Relaxed structures from a DFT study of a Si dangling bond (backed by three C) near the interface of SiO2 on the polar faces of 4H-SiC (model 3)

They can include metastable forms and reference structures, such as a clean host or a free molecule. Learned potentials proposed many of the starting structures, and made any amorphous part.

A reaction's end (C91H9O62Si119, charge -1), relaxed in r2SCAN:
281
Lattice="11.0972 0 0 -0.4268 11.089 0 -0.2774 0.1456 26.3739" pbc="T T T"
C 4.121 4.502 0.596
C 3.27 7.491 0.576
C 0.035 0.056 0.736
C 8.03 0.794 0.659
C 5.026 1.53 0.684
C 1.955 2.188 0.738
C 10.126 3.016 0.715
C 7.131 3.769 0.665
C 1.15 5.225 0.73
C 6.309 6.713 0.746
C 5.508 9.65 0.663
C 9.294 5.971 0.779
C 0.329 8.177 0.778
C 8.508 8.988 0.806
C 2.413 10.414 0.829
Si 3.712 2.756 1.224
Si 9.769 1.268 1.266
Si 6.733 2.031 1.299
Si 0.722 3.502 1.325
Si 8.845 4.246 1.311
Si 5.847 4.986 1.297
Si 2.861 5.744 1.255
Si 8.026 7.208 1.332
Si 5.009 7.946 1.29
Si 4.186 10.888 1.272
Si -0.109 6.46 1.357
Si 2.024 8.662 1.364
Si 10.226 9.449 1.397
Si 7.172 10.189 1.359
Si 1.622 0.548 1.609
C 9.724 1.278 3.187
C 6.721 2.023 3.185
C 3.716 2.762 3.151
C 0.741 3.5 3.215
C 8.849 4.238 3.202
C 5.854 4.982 3.182
C 2.878 5.732 3.164
C -0.103 6.461 3.238
C 8.011 7.218 3.215
C 5.004 7.943 3.183
C 2.033 8.667 3.248
C 7.16 10.165 3.227
C 4.163 10.89 3.184
C 10.171 9.427 3.27
C 1.608 0.545 3.397
Si 6.295 0.299 3.84
Si 8.433 2.51 3.829
Si 5.43 3.256 3.811
Si 2.452 4.002 3.819
Si 7.571 5.476 3.828
Si 4.577 6.217 3.822
Si 6.718 8.434 3.839
Si 3.338 1.049 3.877
Si 0.305 1.794 3.899
Si 10.56 4.737 3.853
Si 1.604 6.945 3.864
Si 9.72 7.697 3.871
Si 3.736 9.17 3.852
Si 0.761 9.887 3.938
Si 8.874 10.654 3.866
C 6.293 0.294 5.728
C 8.43 2.511 5.724
C 5.434 3.254 5.707
C 2.454 3.999 5.72
C 10.566 4.738 5.744
C 7.571 5.474 5.72
C 4.579 6.216 5.715
C 6.715 8.427 5.728
C 3.732 9.173 5.743
C 3.321 1.044 5.759
C 0.313 1.787 5.775
C 1.604 6.951 5.752
C 9.713 7.694 5.758
C 0.753 9.901 5.806
C 8.862 10.647 5.754
Si 6.716 2.021 6.346
Si 5.858 4.982 6.342
Si 1.603 0.552 6.403
Si 9.705 1.283 6.382
Si 3.732 2.771 6.366
Si 0.75 3.512 6.385
Si 8.857 4.242 6.354
Si 2.879 5.719 6.37
Si -0.103 6.464 6.386
Si 8 7.198 6.362
Si 5.007 7.935 6.364
Si 2.033 8.669 6.408
Si 10.136 9.414 6.412
Si 7.148 10.148 6.366
Si 4.163 10.893 6.379
C 6.712 2.015 8.223
C 3.722 2.767 8.243
C 8.863 4.245 8.23
C 5.853 4.981 8.221
C 8.004 7.198 8.238
C 5.001 7.931 8.245
C 7.145 10.139 8.246
C 1.595 0.551 8.288
C 9.707 1.277 8.252
C 0.753 3.509 8.269
C 2.872 5.72 8.254
C -0.099 6.473 8.27
C 2.025 8.673 8.29
C 10.135 9.418 8.296
C 4.151 10.889 8.255
Si 7.146 3.75 8.833
Si 10.981 0.057 8.938
Si 8 0.779 8.865
Si 4.994 1.533 8.871
Si 2.029 2.274 8.929
Si 10.137 3 8.878
Si 4.142 4.485 8.884
Si 1.169 5.236 8.916
Si 9.291 5.978 8.881
Si 6.297 6.708 8.862
Si 3.297 7.435 8.918
Si 8.429 8.912 8.915
Si 5.433 9.654 8.882
Si 2.444 10.402 8.922
Si 0.319 8.193 8.952
C 7.993 0.767 10.735
C 4.983 1.532 10.747
C 7.149 3.751 10.691
C 6.303 6.708 10.732
C 10.97 0.066 10.838
C 2.028 2.273 10.834
C 10.135 2.99 10.751
C 4.132 4.484 10.767
C 1.161 5.237 10.809
C 9.308 5.982 10.76
C 3.287 7.429 10.813
C 8.432 8.9 10.81
C 5.425 9.646 10.761
C 2.439 10.408 10.807
C 0.323 8.211 10.865
Si 6.709 2.018 11.285
Si 8.868 4.246 11.309
Si 5.857 4.982 11.303
Si 9.66 1.291 11.442
Si 0.727 3.508 11.422
Si 8.009 7.157 11.432
Si 5.008 7.91 11.389
Si 7.136 10.131 11.385
Si 4.153 10.889 11.393
Si 1.586 0.539 11.496
Si 3.745 2.775 11.467
Si 2.859 5.702 11.471
Si -0.095 6.481 11.479
Si 2.045 8.7 11.499
Si 10.12 9.441 11.515
C 6.704 1.999 13.092
C 8.891 4.257 13.126
C 5.84 4.985 13.116
C 0.694 3.51 13.298
C 8.019 7.107 13.341
C 5.022 7.874 13.261
C 7.107 10.111 13.256
C 4.174 10.891 13.27
C 1.577 0.534 13.379
C 9.604 1.308 13.374
C 3.775 2.78 13.427
C 2.849 5.682 13.403
C -0.071 6.491 13.403
C 2.117 8.718 13.389
C 10.077 9.475 13.411
Si 6.301 0.335 13.769
Si 6.734 8.34 13.833
Si 3.324 1.017 13.918
Si 0.25 1.77 13.88
Si 8.272 2.659 13.86
Si 5.628 3.3 13.883
Si 10.501 4.761 13.882
Si 7.523 5.276 13.866
Si 4.607 6.132 13.858
Si 3.846 9.164 13.943
Si 2.383 3.935 14.011
Si 9.715 7.715 14.034
Si 8.754 10.656 13.972
Si 1.653 7.04 14.06
Si 0.736 9.783 14.243
H 0.349 8.457 15.027
C 7.148 3.735 15.101
O 6.442 0.552 15.388
O 3.498 0.937 15.547
O 0.115 1.918 15.5
O 10.164 4.801 15.513
O 4.814 5.893 15.477
H 9.521 7.638 15.498
O 6.688 8.222 15.462
O 4.23 9.173 15.579
O 8.449 10.657 15.619
O 2.072 3.709 15.657
O 2.103 7.121 15.664
O 1.069 10.388 15.815
H 7.157 3.733 16.186
Si 7.104 11.078 16.437
Si 1.064 2.721 16.528
Si 5.531 8.731 16.474
Si 2.486 0.284 16.624
Si 10.531 4.943 17.073
Si 4.699 6.008 17.074
Si 1.953 6.747 17.219
O 6.296 9.926 17.272
O 1.808 1.574 17.376
O 0.551 6.034 17.354
O 7.91 1.172 17.459
O 0.093 3.538 17.539
O 5.166 7.517 17.486
O 3.193 5.785 17.601
O 5.565 4.854 17.789
O 2.843 10.646 17.835
O 9.356 5.515 18.044
O 1.917 7.85 18.414
Si 7.624 1.645 18.949
O 7.082 3.166 19.017
Si 5.777 4.104 19.198
Si 9.679 6.307 19.443
O 10.572 7.676 19.412
Si 2.644 10.569 19.429
O 6.548 0.676 19.701
O 4.52 3.186 19.651
Si 0.98 8.242 19.684
O 9.025 1.571 19.765
O 1.214 9.854 19.796
O 3.875 9.633 19.942
O 8.239 6.724 20.033
O 3.105 0.953 20.121
O 6.05 5.23 20.326
O 10.475 5.219 20.367
O 5.925 7.888 20.507
Si 3.898 2.2 20.787
Si 6.821 6.573 20.779
Si 4.821 8.944 21.05
O 1.414 7.661 21.152
Si 6.315 0.608 21.314
Si 9.09 1.688 21.367
O 5.078 1.565 21.704
O 2.97 3.069 21.778
O 9.451 3.193 21.781
Si 10.387 4.503 21.809
O 5.621 10.167 21.777
O 10.161 0.665 22.002
O 7.648 1.239 21.984
O 2.812 5.711 22.091
O 3.869 8.123 22.059
Si 2.504 7.293 22.287
O 0.719 4.139 22.441
O 7.132 6.398 22.366
Si 2.318 4.268 22.628
O 9.661 5.545 22.79
O 8.737 9.647 23.245
Si 8.273 6.001 23.428
Si 9.508 11.063 23.438
O 2.032 7.611 23.845
O -0.123 11.009 24.111
O 2.707 4.208 24.215
O 8.686 7.287 24.298
Si 8.064 8.746 24.412
O 9.041 0.842 24.458
O 7.77 4.922 24.494
O 6.457 8.618 24.514
O 5.282 4.139 24.599
O 7.147 2.438 24.652
O 3.967 9.123 24.678
O 5.972 11.107 24.654
O 4.089 6.417 24.753
Si 3.174 7.742 25.043
Si 3.923 4.835 25.108
Si 7.601 0.999 25.182
Si 6.76 3.884 25.189
Si 5.393 9.68 25.184
Si 0.822 0.392 25.558
O 1.361 1.967 25.69
O 8.543 9.445 25.78
O 1.747 10.549 25.777
H 4.755 1.658 25.959
H 9.881 3.184 25.99
H 0.819 5.364 26.005
H 6.051 6.856 26.025
H 9.053 6.13 26.064
H 0.05 8.334 26.054

A reaction's end (C91H9O62Si119, charge -1), relaxed in r2SCAN:
281
Lattice="11.0972 0 0 -0.4268 11.089 0 -0.2774 0.1456 26.3739" pbc="T T T"
C 4.122 4.5 0.593
C 3.272 7.488 0.574
C 0.036 0.056 0.734
C 8.031 0.792 0.658
C 5.028 1.529 0.685
C 1.957 2.187 0.738
C 10.128 3.015 0.715
C 7.134 3.768 0.664
C 1.153 5.224 0.73
C 6.311 6.712 0.745
C 5.508 9.649 0.662
C 9.296 5.97 0.778
C 0.331 8.176 0.777
C 8.509 8.987 0.807
C 2.414 10.413 0.826
Si 3.714 2.755 1.224
Si 9.77 1.267 1.264
Si 6.736 2.03 1.299
Si 0.724 3.501 1.324
Si 8.848 4.246 1.311
Si 5.849 4.985 1.295
Si 2.864 5.743 1.254
Si 8.028 7.207 1.332
Si 5.011 7.944 1.289
Si 4.187 10.888 1.271
Si -0.106 6.459 1.357
Si 2.027 8.661 1.363
Si 10.228 9.449 1.396
Si 7.173 10.187 1.359
Si 1.624 0.547 1.607
C 9.728 1.278 3.187
C 6.726 2.023 3.185
C 3.721 2.763 3.151
C 0.746 3.501 3.215
C 8.854 4.239 3.202
C 5.858 4.983 3.181
C 2.883 5.733 3.164
C -0.099 6.462 3.238
C 8.015 7.219 3.216
C 5.008 7.943 3.184
C 2.038 8.668 3.247
C 7.164 10.165 3.227
C 4.168 10.89 3.184
C 10.176 9.428 3.27
C 1.613 0.545 3.395
Si 6.3 0.3 3.84
Si 8.438 2.511 3.829
Si 5.436 3.258 3.811
Si 2.457 4.003 3.819
Si 7.576 5.478 3.829
Si 4.582 6.218 3.823
Si 6.723 8.434 3.841
Si 3.343 1.049 3.876
Si 0.31 1.795 3.897
Si 10.564 4.739 3.853
Si 1.609 6.946 3.864
Si 9.725 7.698 3.872
Si 3.741 9.17 3.852
Si 0.766 9.887 3.937
Si 8.879 10.654 3.866
C 6.301 0.295 5.73
C 8.437 2.514 5.723
C 5.442 3.257 5.707
C 2.462 4.001 5.72
C 10.572 4.741 5.743
C 7.578 5.477 5.722
C 4.587 6.218 5.716
C 6.721 8.429 5.731
C 3.739 9.174 5.745
C 3.329 1.046 5.759
C 0.32 1.788 5.773
C 1.611 6.952 5.753
C 9.719 7.696 5.759
C 0.76 9.902 5.807
C 8.869 10.648 5.754
Si 6.724 2.023 6.346
Si 5.866 4.985 6.345
Si 1.611 0.554 6.401
Si 9.713 1.286 6.38
Si 3.742 2.775 6.364
Si 0.757 3.515 6.381
Si 8.864 4.245 6.355
Si 2.888 5.722 6.371
Si -0.096 6.466 6.388
Si 8.008 7.202 6.368
Si 5.014 7.937 6.368
Si 2.04 8.67 6.408
Si 10.143 9.415 6.413
Si 7.157 10.149 6.37
Si 4.171 10.895 6.38
C 9.716 1.281 8.249
C 6.722 2.019 8.224
C 3.734 2.773 8.24
C 8.872 4.25 8.231
C 5.863 4.986 8.224
C 8.014 7.204 8.245
C 5.01 7.934 8.25
C 1.606 0.554 8.287
C 0.762 3.513 8.263
C 2.884 5.725 8.255
C -0.09 6.476 8.272
C 2.034 8.675 8.292
C 10.145 9.42 8.297
C 7.158 10.14 8.252
C 4.163 10.892 8.256
Si 7.156 3.755 8.835
Si 10.989 0.059 8.934
Si 8.009 0.782 8.864
Si 5.004 1.537 8.87
Si 2.04 2.283 8.917
Si 10.146 3.004 8.874
Si 4.153 4.49 8.885
Si 1.181 5.239 8.914
Si 9.3 5.983 8.889
Si 6.308 6.713 8.871
Si 3.307 7.439 8.923
Si 8.445 8.914 8.931
Si 5.446 9.657 8.886
Si 2.457 10.402 8.917
Si 0.327 8.196 8.956
C 8.002 0.77 10.731
C 4.995 1.535 10.749
C 10.147 2.995 10.748
C 7.16 3.756 10.694
C 6.315 6.716 10.738
C 10.982 0.066 10.831
C 2.045 2.288 10.819
C 4.145 4.489 10.772
C 1.175 5.242 10.8
C 9.317 5.987 10.767
C 3.296 7.435 10.827
C 8.454 8.905 10.837
C 5.441 9.65 10.766
C 2.453 10.406 10.806
C 0.332 8.212 10.867
Si 6.723 2.023 11.285
Si 8.88 4.254 11.313
Si 5.873 4.991 11.307
Si 1.6 0.559 11.44
Si 9.67 1.293 11.428
Si 0.74 3.52 11.409
Si 5.023 7.917 11.394
Si 7.156 10.136 11.394
Si 4.169 10.89 11.39
Si 3.76 2.781 11.465
Si 2.867 5.702 11.472
Si -0.092 6.485 11.496
Si 8.029 7.161 11.472
Si 2.041 8.697 11.497
Si 10.144 9.432 11.553
C 6.716 2.003 13.093
C 8.905 4.264 13.13
C 5.853 4.991 13.121
C 1.609 0.595 13.32
C 0.711 3.518 13.285
C 5.022 7.889 13.267
C 7.139 10.114 13.264
C 4.188 10.888 13.27
C 9.611 1.312 13.352
C 3.793 2.786 13.441
C 2.868 5.68 13.425
C -0.058 6.486 13.384
C 8.021 7.111 13.369
C 2.072 8.727 13.428
C 10.154 9.481 13.473
Si 6.323 0.336 13.768
Si 0.24 1.8 13.84
Si 6.749 8.345 13.847
Si 3.359 1.03 13.911
Si 8.286 2.668 13.858
Si 5.65 3.309 13.889
Si 10.52 4.777 13.876
Si 7.539 5.294 13.873
Si 4.629 6.145 13.859
Si 2.388 3.922 14.03
Si 1.634 6.993 14.027
Si 3.843 9.164 13.961
Si 8.789 10.661 13.993
Si 0.784 9.995 14.065
Si 9.719 7.686 14.289
C 7.163 3.743 15.104
O 6.422 0.561 15.388
O 3.429 0.858 15.538
O 0.105 1.868 15.458
O 10.223 4.762 15.512
O 4.837 5.942 15.478
O 6.678 8.269 15.474
O 4.203 9.162 15.6
O 8.443 10.711 15.629
O 2.06 3.648 15.671
O 1.83 7.185 15.665
O 1.02 10.255 15.714
H 7.175 3.74 16.19
Si 7.093 11.112 16.444
Si 1.025 2.659 16.518
Si 5.528 8.761 16.491
Si 2.402 0.177 16.585
Si 10.518 4.884 17.086
Si 4.697 6.056 17.071
Si 1.867 6.756 17.216
O 1.722 1.46 17.34
O 6.279 9.967 17.284
O 7.882 1.217 17.459
O 0.032 3.443 17.528
O 0.577 5.895 17.492
O 3.171 5.862 17.517
O 5.183 7.548 17.51
H 9.906 10.223 17.747
O 5.515 4.878 17.804
O 2.73 10.539 17.809
O 9.324 5.464 18.029
O 1.836 7.859 18.407
H 9.979 10.565 18.403
Si 7.594 1.673 18.955
O 7.035 3.186 19.03
Si 5.723 4.114 19.206
Si 9.638 6.257 19.43
O 10.519 7.637 19.435
Si 2.593 10.529 19.417
O 4.466 3.18 19.632
O 6.528 0.684 19.693
Si 0.921 8.214 19.704
O 8.992 1.611 19.779
O 1.177 9.824 19.85
O 3.85 9.619 19.914
O 8.19 6.663 20.013
O 3.078 0.933 20.069
O 5.976 5.224 20.354
O 10.432 5.166 20.357
O 5.904 7.882 20.507
Si 3.853 2.18 20.76
Si 6.784 6.556 20.783
Si 4.791 8.936 21.033
O 1.375 7.612 21.157
Si 6.282 0.604 21.303
Si 9.053 1.692 21.383
O 5.034 1.553 21.681
O 2.922 3.041 21.758
O 9.419 3.185 21.836
Si 10.362 4.492 21.817
O 5.584 10.163 21.761
O 10.131 0.658 21.993
O 7.61 1.232 21.988
O 3.832 8.119 22.039
O 2.807 5.691 22.091
Si 2.482 7.27 22.285
O 7.114 6.396 22.368
O 0.698 4.139 22.45
Si 2.301 4.249 22.623
O 9.651 5.562 22.778
O 8.741 9.639 23.247
Si 8.261 6.001 23.424
Si 9.503 11.059 23.434
O 2.023 7.596 23.846
O -0.125 11.02 24.104
O 2.709 4.187 24.207
O 8.673 7.282 24.304
Si 8.06 8.744 24.413
O 9.033 0.835 24.456
O 7.771 4.916 24.488
O 6.453 8.62 24.512
O 5.282 4.134 24.598
O 7.146 2.434 24.653
O 4.083 6.408 24.748
O 3.963 9.115 24.673
O 5.963 11.107 24.654
Si 3.171 7.734 25.04
Si 3.92 4.825 25.102
Si 7.596 0.995 25.181
Si 6.761 3.881 25.188
Si 5.387 9.678 25.182
Si 0.822 0.393 25.554
O 1.362 1.968 25.69
O 8.542 9.444 25.78
O 1.746 10.549 25.774
H 4.757 1.657 25.96
H 9.884 3.184 25.99
H 0.821 5.364 26.005
H 6.053 6.856 26.024
H 9.055 6.13 26.064
H 0.053 8.333 26.053

A reaction's end (C91H9O62Si119, charge -1), relaxed in HSE06:
281
Lattice="11.0972 0 0 -0.4268 11.089 0 -0.2774 0.1456 26.3739" pbc="T T T"
C 4.114 4.498 0.612
C 3.269 7.488 0.589
C 8.029 0.793 0.677
C 5.023 1.528 0.704
C 10.124 3.016 0.735
C 7.128 3.768 0.682
C 1.148 5.223 0.749
C 5.506 9.649 0.684
C 0.033 0.057 0.754
C 1.951 2.185 0.751
C 9.29 5.971 0.794
C 6.306 6.713 0.765
C 0.328 8.175 0.796
C 8.509 8.983 0.816
C 2.407 10.415 0.835
Si 3.707 2.753 1.244
Si 9.768 1.268 1.285
Si 6.731 2.03 1.316
Si 0.721 3.5 1.345
Si 8.842 4.246 1.328
Si 5.841 4.985 1.311
Si 2.858 5.744 1.271
Si 5.006 7.944 1.307
Si 4.182 10.887 1.288
Si -0.111 6.458 1.374
Si 8.023 7.207 1.353
Si 2.024 8.662 1.378
Si 10.225 9.448 1.415
Si 7.173 10.185 1.373
Si 1.621 0.547 1.628
C 9.723 1.277 3.201
C 6.72 2.022 3.199
C 3.714 2.762 3.165
C 0.74 3.499 3.231
C 8.847 4.237 3.216
C 5.851 4.981 3.194
C 2.877 5.732 3.177
C 8.009 7.217 3.231
C 5.002 7.942 3.197
C 7.16 10.163 3.239
C 4.161 10.889 3.197
C -0.105 6.46 3.252
C 2.033 8.667 3.259
C 10.171 9.427 3.285
C 1.607 0.544 3.413
Si 6.294 0.298 3.849
Si 8.432 2.509 3.84
Si 5.428 3.255 3.822
Si 2.451 4.002 3.831
Si 7.569 5.475 3.839
Si 4.575 6.216 3.833
Si 6.716 8.433 3.85
Si 3.337 1.048 3.889
Si 0.304 1.794 3.911
Si 10.558 4.736 3.864
Si 1.603 6.945 3.873
Si 9.719 7.697 3.883
Si 3.735 9.17 3.863
Si 0.761 9.886 3.949
Si 8.873 10.653 3.877
C 6.292 0.293 5.734
C 8.429 2.51 5.73
C 5.433 3.253 5.714
C 2.454 3.999 5.727
C 7.57 5.473 5.727
C 4.578 6.215 5.722
C 6.713 8.427 5.735
C 3.321 1.044 5.767
C 0.312 1.787 5.783
C 10.565 4.738 5.751
C 1.604 6.951 5.758
C 9.712 7.695 5.765
C 3.731 9.173 5.75
C 0.753 9.9 5.814
C 8.861 10.646 5.761
Si 6.715 2.02 6.349
Si 5.857 4.982 6.346
Si 1.603 0.552 6.407
Si 9.705 1.283 6.385
Si 3.732 2.772 6.37
Si 0.75 3.512 6.389
Si 8.856 4.242 6.357
Si 2.878 5.72 6.375
Si -0.103 6.464 6.39
Si 8 7.198 6.365
Si 5.006 7.935 6.368
Si 2.033 8.669 6.412
Si 10.136 9.414 6.416
Si 7.147 10.148 6.369
Si 4.163 10.892 6.383
C 6.712 2.015 8.223
C 3.721 2.768 8.244
C 8.863 4.246 8.23
C 5.852 4.981 8.222
C 8.004 7.199 8.237
C 5 7.931 8.246
C 7.145 10.139 8.247
C 1.595 0.552 8.289
C 9.707 1.278 8.252
C 0.754 3.51 8.27
C 2.872 5.721 8.255
C -0.098 6.474 8.27
C 2.026 8.674 8.291
C 10.135 9.418 8.297
C 4.152 10.889 8.256
Si 7.146 3.751 8.828
Si 10.982 0.058 8.935
Si 8.001 0.779 8.861
Si 4.993 1.533 8.868
Si 2.029 2.275 8.929
Si 10.138 3 8.874
Si 4.141 4.485 8.882
Si 1.17 5.237 8.914
Si 9.292 5.979 8.877
Si 6.298 6.709 8.858
Si 3.297 7.435 8.917
Si 8.43 8.912 8.913
Si 5.433 9.654 8.88
Si 2.445 10.402 8.92
Si 0.32 8.194 8.951
C 7.994 0.767 10.727
C 4.983 1.533 10.741
C 10.137 2.99 10.744
C 7.15 3.753 10.683
C 6.304 6.71 10.724
C 10.97 0.068 10.832
C 2.029 2.275 10.83
C 4.131 4.484 10.762
C 1.162 5.239 10.803
C 9.311 5.984 10.752
C 3.288 7.429 10.808
C 8.433 8.9 10.804
C 5.425 9.646 10.756
C 2.44 10.409 10.802
C 0.325 8.212 10.859
Si 6.71 2.018 11.271
Si 8.87 4.248 11.296
Si 5.858 4.983 11.289
Si 9.66 1.293 11.433
Si 0.727 3.51 11.413
Si 8.011 7.156 11.423
Si 5.009 7.91 11.378
Si 7.138 10.132 11.375
Si 4.154 10.891 11.385
Si 1.587 0.54 11.487
Si 3.746 2.776 11.462
Si 2.86 5.704 11.465
Si -0.094 6.482 11.471
Si 2.047 8.701 11.491
Si 10.121 9.443 11.504
C 6.705 1.999 13.075
C 8.896 4.259 13.11
C 5.84 4.988 13.098
C 5.025 7.873 13.247
C 7.109 10.11 13.243
C 0.694 3.514 13.286
C 8.022 7.103 13.327
C 4.177 10.893 13.26
C 1.577 0.535 13.368
C 9.601 1.313 13.361
C 3.78 2.782 13.419
C 2.848 5.685 13.395
C -0.068 6.495 13.389
C 2.121 8.723 13.378
C 10.08 9.479 13.395
Si 6.305 0.336 13.755
Si 8.271 2.663 13.839
Si 7.524 5.275 13.844
Si 4.607 6.132 13.844
Si 6.738 8.338 13.813
Si 3.325 1.018 13.907
Si 0.249 1.773 13.863
Si 5.632 3.303 13.861
Si 10.502 4.767 13.871
Si 3.853 9.164 13.929
Si 2.384 3.935 13.997
Si 9.718 7.719 14.015
Si 8.755 10.658 13.955
Si 1.651 7.048 14.051
Si 0.738 9.788 14.224
H 0.351 8.454 15.006
C 7.148 3.738 15.073
O 6.456 0.557 15.371
O 6.699 8.217 15.439
O 3.492 0.932 15.535
O 0.11 1.925 15.48
O 10.166 4.817 15.502
O 4.817 5.888 15.459
H 9.524 7.65 15.479
O 2.07 3.706 15.638
O 4.245 9.167 15.559
O 8.454 10.657 15.599
O 2.095 7.13 15.655
O 1.064 10.39 15.795
H 7.153 3.737 16.156
Si 5.545 8.724 16.449
Si 7.113 11.075 16.417
Si 1.059 2.725 16.506
Si 2.474 0.285 16.608
Si 10.536 4.952 17.061
Si 4.703 6.008 17.053
Si 1.954 6.758 17.209
O 6.307 9.919 17.244
O 0.559 6.036 17.345
O 7.917 1.16 17.448
O 1.798 1.577 17.352
O 0.093 3.544 17.517
O 5.185 7.511 17.459
O 3.2 5.803 17.583
O 5.556 4.846 17.771
O 2.818 10.652 17.828
O 9.37 5.523 18.041
O 1.913 7.848 18.415
Si 7.628 1.638 18.934
O 7.079 3.155 18.99
Si 5.781 4.1 19.178
Si 9.677 6.317 19.439
O 10.577 7.679 19.416
Si 2.637 10.577 19.422
O 4.525 3.19 19.646
O 6.551 0.676 19.686
Si 0.984 8.243 19.687
O 9.025 1.559 19.755
O 1.215 9.854 19.798
O 3.871 9.645 19.934
O 8.233 6.749 20.007
O 3.099 0.963 20.109
O 6.069 5.229 20.297
O 10.449 5.234 20.382
O 5.911 7.881 20.504
Si 3.897 2.205 20.776
Si 6.823 6.575 20.76
Si 4.817 8.95 21.038
O 1.418 7.666 21.155
Si 6.315 0.61 21.295
Si 9.092 1.673 21.355
O 5.075 1.56 21.685
O 2.979 3.08 21.77
O 9.479 3.17 21.761
Si 10.386 4.495 21.81
O 5.627 10.17 21.754
O 10.146 0.644 22.008
O 7.643 1.247 21.965
O 2.817 5.722 22.096
O 3.864 8.142 22.052
O 7.145 6.384 22.34
Si 2.509 7.302 22.29
O 0.728 4.149 22.425
Si 2.324 4.276 22.622
O 9.649 5.497 22.82
O 8.761 9.635 23.273
Si 8.26 5.987 23.426
Si 9.507 11.062 23.453
O 2.047 7.614 23.851
O -0.125 11.04 24.128
O 2.705 4.21 24.211
O 8.678 7.275 24.288
Si 8.075 8.736 24.43
O 9.026 0.826 24.47
O 7.726 4.936 24.501
O 6.47 8.63 24.537
O 5.264 4.11 24.626
O 7.157 2.44 24.673
O 3.979 9.111 24.698
O 5.962 11.111 24.682
O 4.088 6.405 24.773
Si 3.914 4.824 25.122
Si 3.182 7.734 25.055
Si 7.595 0.999 25.201
Si 6.748 3.88 25.207
Si 5.397 9.679 25.207
Si 0.82 0.401 25.578
O 1.361 1.971 25.725
O 8.557 9.411 25.807
O 1.742 10.56 25.802
H 4.752 1.657 25.98
H 9.881 3.182 26.012
H 0.816 5.36 26.025
H 6.049 6.859 26.046
H 9.043 6.134 26.08
H 0.049 8.333 26.073
